ligand-exchange pathway from RuHF4 + SiH4 to RuH2F3 + SiH3F in the gas phase by transition-state theory with Eckart tunneling on PBE0-D3(BJ)//ωB97X-D3(BJ) (remark: not checked against measurements; needs a change of spin, so may be far slower) -> log10 of the high-pressure-limit rate constant (cm³ molecule⁻¹ s⁻¹) at 100 °C on the quartet surface -18.8, log10 of the high-pressure-limit rate constant (cm³ molecule⁻¹ s⁻¹) at 200 °C on the quartet surface -17.5, log10 of the high-pressure-limit rate constant (cm³ molecule⁻¹ s⁻¹) at 300 °C on the quartet surface -16.7, log10 of the high-pressure-limit rate constant (cm³ molecule⁻¹ s⁻¹) at 400 °C on the quartet surface -16.1
gas-phase oxidative addition Ru(chd)(CO)2 + HF → RuH(chd)F(CO)2, chd: 1,3-cyclohexadiene by transition-state theory with Eckart tunneling on PBE0-D3(BJ)//ωB97X-D3(BJ) (remark: the same calculation in ωB97M-V missed its lab check on rates; may be far slower at low pressure) -> base-10 logarithm of the limiting high-pressure rate constant k_∞ in cm³ molecule⁻¹ s⁻¹ at 100 °C -25.5, base-10 logarithm of the limiting high-pressure rate constant k_∞ in cm³ molecule⁻¹ s⁻¹ at 200 °C -22.9, base-10 logarithm of the limiting high-pressure rate constant k_∞ in cm³ molecule⁻¹ s⁻¹ at 300 °C -21.2, base-10 logarithm of the limiting high-pressure rate constant k_∞ in cm³ molecule⁻¹ s⁻¹ at 400 °C -20.0
vapor-phase oxidative addition (OA) step IrCl(CO)3 + CH4 → IrH(CH3)Cl(CO)3 by transition-state theory with Eckart tunneling on r2SCAN-D4//ωB97X-D3(BJ) (remark: the same calculation in ωB97M-V missed its lab check on rates; may be far slower at low pressure) -> base-10 logarithm of the limiting high-pressure rate constant k_∞ in cm³ molecule⁻¹ s⁻¹ at 100 °C -32.1, base-10 logarithm of the limiting high-pressure rate constant k_∞ in cm³ molecule⁻¹ s⁻¹ at 200 °C -28.0, base-10 logarithm of the limiting high-pressure rate constant k_∞ in cm³ molecule⁻¹ s⁻¹ at 300 °C -25.3, base-10 logarithm of the limiting high-pressure rate constant k_∞ in cm³ molecule⁻¹ s⁻¹ at 400 °C -23.3
the gas-phase oxidative addition W(CO)5 + H2S → WH(SH)(CO)5 by transition-state theory with Eckart tunneling on PW6B95-D3(BJ)//ωB97X-D3(BJ) (remark: the same calculation in ωB97M-V missed its lab check on rates; overstated, as the saddle lies below the reactants; may be far slower at low pressure) -> base-10 logarithm of the limiting high-pressure rate constant k_∞ in cm³ molecule⁻¹ s⁻¹ at 100 °C -10.8, base-10 logarithm of the limiting high-pressure rate constant k_∞ in cm³ molecule⁻¹ s⁻¹ at 200 °C -11.2, base-10 logarithm of the limiting high-pressure rate constant k_∞ in cm³ molecule⁻¹ s⁻¹ at 300 °C -11.5, base-10 logarithm of the limiting high-pressure rate constant k_∞ in cm³ molecule⁻¹ s⁻¹ at 400 °C -11.6
the gas-phase oxidative addition TaHCp2 + N2H4 → TaH(NH2)2Cp2 by transition-state theory with Eckart tunneling on PBE0-D3(BJ)//ωB97X-D3(BJ) (remark: the same calculation in ωB97M-V missed its lab check on rates; needs a change of spin, so may be far slower; may be far slower at low pressure; a path in another spin may be far faster; strong spin-orbit coupling is left out) -> log10 of the high-pressure-limit rate constant (cm³ molecule⁻¹ s⁻¹) for the triplet pathway at 100 °C -31.1, log10 of the high-pressure-limit rate constant (cm³ molecule⁻¹ s⁻¹) for the triplet pathway at 200 °C -28.7, log10 of the high-pressure-limit rate constant (cm³ molecule⁻¹ s⁻¹) for the triplet pathway at 300 °C -26.5, log10 of the high-pressure-limit rate constant (cm³ molecule⁻¹ s⁻¹) for the triplet pathway at 400 °C -24.7
gas-phase ligand exchange TaH3Cp2 + Al(CH3)3 → TaH2(CH3)Cp2 + AlH(CH3)2 by transition-state theory with Eckart tunneling on PW6B95-D3(BJ)//ωB97X-D3(BJ) (remark: not checked against measurements) -> base-10 logarithm of the limiting high-pressure rate constant k_∞ in cm³ molecule⁻¹ s⁻¹ at 100 °C -30.0, base-10 logarithm of the limiting high-pressure rate constant k_∞ in cm³ molecule⁻¹ s⁻¹ at 200 °C -27.0, base-10 logarithm of the limiting high-pressure rate constant k_∞ in cm³ molecule⁻¹ s⁻¹ at 300 °C -25.0, base-10 logarithm of the limiting high-pressure rate constant k_∞ in cm³ molecule⁻¹ s⁻¹ at 400 °C -23.5
gas-phase reaction of Ti(CH3)Cl3 with (CH3)3CNH2 to form Ti((CH3)3CNH)(CH3)Cl2 by proton transfer and HCl elimination by transition-state theory with Eckart tunneling on PBE0-D3(BJ)//ωB97X-D3(BJ) (remark: the same calculation in ωB97M-V missed its lab check on rates) -> base-10 logarithm of the limiting high-pressure rate constant k_∞ in cm³ molecule⁻¹ s⁻¹ at 100 °C -21.6, base-10 logarithm of the limiting high-pressure rate constant k_∞ in cm³ molecule⁻¹ s⁻¹ at 200 °C -20.3, base-10 logarithm of the limiting high-pressure rate constant k_∞ in cm³ molecule⁻¹ s⁻¹ at 300 °C -19.4, base-10 logarithm of the limiting high-pressure rate constant k_∞ in cm³ molecule⁻¹ s⁻¹ at 400 °C -18.7
ligand-exchange pathway from Ni(CH2CHCH2)2 + GeH4 to NiH(CH2CHCH2) + GeH3CH2CHCH2 in the gas phase by transition-state theory with Eckart tunneling on ωB97M-V//ωB97X-D3(BJ) (remark: not checked against measurements) -> base-10 logarithm of the limiting high-pressure rate constant k_∞ in cm³ molecule⁻¹ s⁻¹ at 100 °C -26.5, base-10 logarithm of the limiting high-pressure rate constant k_∞ in cm³ molecule⁻¹ s⁻¹ at 200 °C -22.7, base-10 logarithm of the limiting high-pressure rate constant k_∞ in cm³ molecule⁻¹ s⁻¹ at 300 °C -21.0, base-10 logarithm of the limiting high-pressure rate constant k_∞ in cm³ molecule⁻¹ s⁻¹ at 400 °C -19.8
the gas-phase protolysis Sn(CH3)2F2 + HF → Sn(CH3)F3 + CH4 by transition-state theory with Eckart tunneling on PW6B95-D3(BJ)//ωB97X-D3(BJ) (remark: the same calculation in ωB97M-V missed its lab check on rates) -> base-10 logarithm of the limiting high-pressure rate constant k_∞ in cm³ molecule⁻¹ s⁻¹ at 100 °C -26.7, base-10 logarithm of the limiting high-pressure rate constant k_∞ in cm³ molecule⁻¹ s⁻¹ at 200 °C -23.8, base-10 logarithm of the limiting high-pressure rate constant k_∞ in cm³ molecule⁻¹ s⁻¹ at 300 °C -21.9, base-10 logarithm of the limiting high-pressure rate constant k_∞ in cm³ molecule⁻¹ s⁻¹ at 400 °C -20.6
gas-phase addition Mo((CH3)3CN)2Cl2 + N2H4 → Mo((CH3)3CNH)((CH3)3CN)(NH2NH)Cl2 by transition-state theory with Eckart tunneling on r2SCAN-D4//ωB97X-D3(BJ) (ωB97X-V for some structures) (remark: not checked against measurements; may be far slower at low pressure) -> base-10 logarithm of the limiting high-pressure rate constant k_∞ in cm³ molecule⁻¹ s⁻¹ at 100 °C -21.1, base-10 logarithm of the limiting high-pressure rate constant k_∞ in cm³ molecule⁻¹ s⁻¹ at 200 °C -20.1, base-10 logarithm of the limiting high-pressure rate constant k_∞ in cm³ molecule⁻¹ s⁻¹ at 300 °C -19.3, base-10 logarithm of the limiting high-pressure rate constant k_∞ in cm³ molecule⁻¹ s⁻¹ at 400 °C -18.7
the gas-phase protolysis MoF6 + CH3SH → Mo(CH3S)F5 + HF by transition-state theory with Eckart tunneling on ωB97M-V//ωB97X-D3(BJ) (remark: this method missed its lab check on rates) -> base-10 logarithm of the limiting high-pressure rate constant k_∞ in cm³ molecule⁻¹ s⁻¹ at 100 °C -23.7, base-10 logarithm of the limiting high-pressure rate constant k_∞ in cm³ molecule⁻¹ s⁻¹ at 200 °C -21.7, base-10 logarithm of the limiting high-pressure rate constant k_∞ in cm³ molecule⁻¹ s⁻¹ at 300 °C -20.4, base-10 logarithm of the limiting high-pressure rate constant k_∞ in cm³ molecule⁻¹ s⁻¹ at 400 °C -19.4
the gas-phase protolysis Pt(NH2)3F3 + NH3 → Pt(NH2)4F2 + HF by transition-state theory with Eckart tunneling on PW6B95-D3(BJ)//ωB97X-D3(BJ) (remark: the same calculation in ωB97M-V missed its lab check on rates; spin-contaminated; part of the path wasn't followed, so the barrier may be higher) -> base-10 logarithm of the limiting high-pressure rate constant k_∞ in cm³ molecule⁻¹ s⁻¹ at 100 °C -23.5, base-10 logarithm of the limiting high-pressure rate constant k_∞ in cm³ molecule⁻¹ s⁻¹ at 200 °C -21.7, base-10 logarithm of the limiting high-pressure rate constant k_∞ in cm³ molecule⁻¹ s⁻¹ at 300 °C -20.4, base-10 logarithm of the limiting high-pressure rate constant k_∞ in cm³ molecule⁻¹ s⁻¹ at 400 °C -19.6
the gas-phase protolysis TiCl4 + HBr → TiBrCl3 + HCl by transition-state theory with Eckart tunneling on CCSD(T)//ωB97X-D3(BJ) (remark: the same calculation in ωB97M-V missed its lab check on rates; its basis overbinds saddles with such heavy atoms, so the barrier is probably too low) -> base-10 logarithm of the limiting high-pressure rate constant k_∞ in cm³ molecule⁻¹ s⁻¹ at 100 °C -20.9, base-10 logarithm of the limiting high-pressure rate constant k_∞ in cm³ molecule⁻¹ s⁻¹ at 200 °C -19.1, base-10 logarithm of the limiting high-pressure rate constant k_∞ in cm³ molecule⁻¹ s⁻¹ at 300 °C -17.9, base-10 logarithm of the limiting high-pressure rate constant k_∞ in cm³ molecule⁻¹ s⁻¹ at 400 °C -17.0
insertion SiCl(CH3)3(g) + GeH2(g) → CH3Si(CH3)2GeH2Cl(g) by transition-state theory with Eckart tunneling on r2SCAN-D4//ωB97X-D3(BJ) (remark: the same calculation in ωB97M-V missed its lab check on rates; may be far slower at low pressure) -> base-10 logarithm of the limiting high-pressure rate constant k_∞ in cm³ molecule⁻¹ s⁻¹ at 100 °C -14.5, base-10 logarithm of the limiting high-pressure rate constant k_∞ in cm³ molecule⁻¹ s⁻¹ at 200 °C -14.4, base-10 logarithm of the limiting high-pressure rate constant k_∞ in cm³ molecule⁻¹ s⁻¹ at 300 °C -14.4, base-10 logarithm of the limiting high-pressure rate constant k_∞ in cm³ molecule⁻¹ s⁻¹ at 400 °C -14.3
vapor-phase oxidative addition (OA) step Pt(PF3)3 + CH4 → PtH(CH3)(PF3)3 by transition-state theory with Eckart tunneling on r2SCAN-D4//ωB97X-D3(BJ) (remark: the same calculation in ωB97M-V missed its lab check on rates; may be far slower at low pressure) -> base-10 logarithm of the limiting high-pressure rate constant k_∞ in cm³ molecule⁻¹ s⁻¹ at 100 °C -29.9, base-10 logarithm of the limiting high-pressure rate constant k_∞ in cm³ molecule⁻¹ s⁻¹ at 200 °C -26.4, base-10 logarithm of the limiting high-pressure rate constant k_∞ in cm³ molecule⁻¹ s⁻¹ at 300 °C -24.0, base-10 logarithm of the limiting high-pressure rate constant k_∞ in cm³ molecule⁻¹ s⁻¹ at 400 °C -22.3
gas-phase insertion MoCp2Cl2 + SiF2 → Mo(SiClF2)Cp2Cl by transition-state theory with Eckart tunneling on PBE0-D3(BJ)//ωB97X-D3(BJ) (remark: the same calculation in ωB97M-V missed its lab check on rates; spin-contaminated; may be far slower at low pressure) -> base-10 logarithm of the limiting high-pressure rate constant k_∞ in cm³ molecule⁻¹ s⁻¹ at 100 °C -17.7, base-10 logarithm of the limiting high-pressure rate constant k_∞ in cm³ molecule⁻¹ s⁻¹ at 200 °C -17.4, base-10 logarithm of the limiting high-pressure rate constant k_∞ in cm³ molecule⁻¹ s⁻¹ at 300 °C -17.1, base-10 logarithm of the limiting high-pressure rate constant k_∞ in cm³ molecule⁻¹ s⁻¹ at 400 °C -16.8